[r²SCAN] Sc-Ir-Au compound Sc2IrAu (P4/mmm, no. 123): mean Bader charge (Sc) = 1.65 e, mean Bader charge (Ir) = -1.85 e, mean Bader charge (Au) = -1.45 e
[r²SCAN] Sr5MgGa4 (P4/mmm): mean Bader charge (Sr) = 1.24 e, mean Bader charge (Mg) = -0.82 e, mean Bader charge (Ga) = -1.35 e
[r²SCAN] Y2FeIr4P3 (P-4m2): mean Bader charge (Y) = 1.81 e, mean Bader charge (Fe) = 0.52 e, mean Bader charge (Ir) = -0.84 e, mean Bader charge (P) = -0.26 e
[r2SCAN+rVV10] ordered Ba3As0.5P1.5 (R3, no. 146): mean Bader charge (Ba) = 1.29 e, mean Bader charge (As) = -1.92 e, mean Bader charge (P) = -1.95 e
[r²SCAN] cobalt rhodium phosphide CoRhP (Pnma, no. 62): mean Bader charge (Co) = 0.24 e, mean Bader charge (Rh) = 0.00 e, mean Bader charge (P) = -0.24 e
[r²SCAN] Ti-Ta-Pd-Cu compound TiTaPdCu (P4mm, no. 99): mean Bader charge (Ti) = 1.30 e, mean Bader charge (Ta) = 0.16 e, mean Bader charge (Pd) = -1.00 e, mean Bader charge (Cu) = -0.46 e
[r2SCAN+rVV10] cesium cerium cobalt sulfide CsCeCoS3 (Cmcm, no. 63): mean Bader charge (Cs) = 0.82 e, mean Bader charge (Ce) = 1.89 e, mean Bader charge (Co) = 0.76 e, mean Bader charge (S) = -1.16 e
[r²SCAN] AuRhSnSe3 (Cmcm): mean Bader charge (Au) = -0.20 e, mean Bader charge (Rh) = 0.36 e, mean Bader charge (Sn) = 1.04 e, mean Bader charge (Se) = -0.40 e
[r2SCAN+rVV10] N2 S4 (P4_2nm, no. 102): mean Bader charge (N) = -1.47 e, mean Bader charge (S) = 0.73 e
[r²SCAN] Ta-Nb-Zn compound TaNb4Zn (P4/mmm, no. 123): mean Bader charge (Ta) = -0.04 e, mean Bader charge (Nb) = 0.19 e, mean Bader charge (Zn) = -0.71 e
[r²SCAN] Hf2NiRu (P4/mmm): mean Bader charge (Hf) = 1.49 e, mean Bader charge (Ni) = -1.33 e, mean Bader charge (Ru) = -1.65 e
[r²SCAN] Hf6ZnBi2 (P-62m): mean Bader charge (Hf) = 0.85 e, mean Bader charge (Zn) = -1.74 e, mean Bader charge (Bi) = -1.69 e
[r²SCAN] Ta-Fe-Ga compound Ta3Fe4Ga (R-3m, no. 166): mean Bader charge (Ta) = 0.92 e, mean Bader charge (Fe) = -0.66 e, mean Bader charge (Ga) = -0.12 e
[r²SCAN] CsTlTiO3 (Cmcm): mean Bader charge (Cs) = 0.83 e, mean Bader charge (Tl) = 0.69 e, mean Bader charge (Ti) = 2.23 e, mean Bader charge (O) = -1.25 e
[r²SCAN] YIrAs (I41md): mean Bader charge (Y) = 1.84 e, mean Bader charge (Ir) = -1.23 e, mean Bader charge (As) = -0.61 e
[r²SCAN] CuTaO3 (Pnma): mean Bader charge (Cu) = 0.80 e, mean Bader charge (Ta) = 3.01 e, mean Bader charge (O) = -1.27 e